First-principles data

half-Heusler TiIrAs by r²SCAN → dNN(Ir–As) 2.56 Å, dNN(Ti–Ir) 2.56 Å
α-quartz-type BeF2 by r²SCAN → dNN(Be–F) 1.55 Å
As1 O8 V1 Y2 (space group I-4m2, no. 119) by r²SCAN → dNN(As–O) 1.69 Å, dNN(V–O) 1.71 Å, dNN(Y–O) 2.29 Å
Rh3InSnSe2 (space group R-3m) by r²SCAN → dNN(Rh–Se) 2.39 Å, dNN(Rh–Sn) 2.84 Å, dNN(Rh–In) 2.87 Å
Eu1 O2 Rb1 (space group R-3m, no. 166) by r²SCAN → dNN(Eu–O) 2.37 Å, dNN(Rb–O) 2.94 Å
SrCl2·6H2O (space group P321, no. 150) by r2SCAN+rVV10 → dNN(O–H) 0.97 Å, dNN(H–Cl) 2.22 Å, dNN(Sr–O) 2.56 Å
Pd1 Rb2 Te2 (space group Immm, no. 71) by r2SCAN+rVV10 → dNN(Pd–Te) 2.66 Å, dNN(Rb–Te) 3.64 Å
Fe2 O5 Sr3 (space group Cmmm, no. 65) by r2SCAN+U → dNN(Fe–O) 1.99 Å, dNN(Sr–O) 2.55 Å
Na3AlF6 (space group P21/c) by r²SCAN → dNN(Al–F) 1.81 Å, dNN(Na–F) 2.21 Å
YbRh3B2 (space group P6/mmm) by r²SCAN → dNN(Rh–B) 2.17 Å, Yb–Yb nearest-neighbor distance 2.94 Å
Ag1 Cr1 O8 S2 (space group C2/m, no. 12) by r2SCAN+U → dNN(S–O) 1.44 Å, dNN(Cr–O) 1.95 Å, dNN(Ag–O) 2.42 Å
Ba5B4O10F2 (space group C2/c) by r²SCAN → dNN(B–O) 1.35 Å, dNN(Ba–F) 2.56 Å, dNN(Ba–O) 2.63 Å
O4 Pb1 Sr2 (space group Pbam, no. 55) by r²SCAN → dNN(Pb–O) 2.12 Å, dNN(Sr–O) 2.52 Å
Hg2 S3 Zn1 (space group Cmc2_1, no. 36) by r²SCAN → dNN(Zn–S) 2.33 Å, dNN(Hg–S) 2.56 Å
Bi7 O18 Ta3 (space group C2/m, no. 12) by r²SCAN → dNN(Ta–O) 1.90 Å, dNN(Bi–O) 2.05 Å
AgCd2InS4 (space group Cm) by r2SCAN+rVV10 → dNN(In–S) 2.42 Å, dNN(Cd–S) 2.48 Å, dNN(Ag–S) 2.51 Å
As1 Se2 Te1 (space group P1, no. 1) by r2SCAN+rVV10 → dNN(As–Se) 2.40 Å, dNN(Te–Se) 2.55 Å
Ba2 Ca1 O6 W1 (space group C2/m, no. 12) by r²SCAN → dNN(W–O) 1.93 Å, dNN(Ca–O) 2.29 Å, dNN(Ba–O) 2.77 Å
ZnMn3Fe8O16 (space group R3m) by r2SCAN+U → dNN(Zn–O) 1.98 Å, dNN(Mn–O) 2.00 Å, dNN(Fe–O) 2.03 Å
Ag6 Al1 F12 (space group R-3, no. 148) by r²SCAN → dNN(Al–F) 1.82 Å, dNN(Ag–F) 2.17 Å
Al2 Cu1 F2 O7 Si2 (space group Pnma, no. 62) by r²SCAN → dNN(Si–O) 1.63 Å, dNN(Al–F) 1.81 Å, dNN(Cu–O) 1.94 Å
Ca(OH)2 (space group P-3m1) by r2SCAN+rVV10 → dNN(O–H) 0.96 Å, dNN(Ca–O) 2.36 Å
Ti1 W7 (space group Im-3m, no. 229) by r²SCAN → dNN(Ti–W) 2.74 Å, W–W nearest-neighbor distance 2.74 Å
Co1 Ga1 La3 S7 (space group P6_3, no. 173) by r²SCAN → dNN(Ga–S) 2.23 Å, dNN(Co–S) 2.49 Å, dNN(La–S) 2.89 Å
Tl2O (space group R-3m) by r2SCAN+rVV10 → dNN(Tl–O) 2.52 Å
Br1 O1 Pu1 (space group P4/nmm, no. 129) by r²SCAN → dNN(Pu–O) 2.33 Å, dNN(Pu–Br) 3.22 Å
F1 O3 P1 Sn1 (space group P2_1/c, no. 14) by r2SCAN+rVV10 → dNN(P–O) 1.51 Å, dNN(P–F) 1.57 Å, dNN(Sn–O) 2.14 Å
Lu4Zr3O12 (space group P-1) by r²SCAN → dNN(Zr–O) 2.05 Å, dNN(Lu–O) 2.17 Å
BaGaAlTe4 (space group P4/nbm) by r2SCAN+rVV10 → dNN(Al–Te) 2.63 Å, dNN(Ga–Te) 2.65 Å, dNN(Ba–Te) 3.59 Å
Nb4N5 (space group I4/m) by r²SCAN → dNN(Nb–N) 2.08 Å
MgVP4O12 (space group C2/c) by r2SCAN+U → dNN(P–O) 1.47 Å, dNN(Mg–O) 2.00 Å, dNN(V–O) 2.09 Å
langasite-type La3Ga5SnO14 by r²SCAN → dNN(Ga–O) 1.81 Å, dNN(Sn–O) 2.06 Å, dNN(La–O) 2.44 Å